formula & symmetry & theory & shear modulus [GPa] & Young's modulus [GPa] \\
\hline
SrGa$_2$Te$_2$Se$_2$ & Cccm & r2SCAN+rVV10 & 19 & 47 \\
Sr$_2$Au$_6$Zn$_3$ & R$\bar{3}$c & r2SCAN & 25 & 69 \\
Ba$_3$CuAu$_2$ & Pnma & r2SCAN+rVV10 & 12 & 32 \\
Ni$_5$CuSi$_3$ & P6$_3$/mcm & r2SCAN & 66 & 180 \\
CdAlBiTe & Pmn21 & r2SCAN & 19 & 50 \\
KMgAs & P4/nmm & r2SCAN+rVV10 & 20 & 51 \\
HfZr$_2$Ni$_4$Sb$_4$ & I$\bar{4}$2m & r2SCAN & 70 & 175 \\
β-MnO2 & P42/mnm & r2SCAN & 119 & 309 \\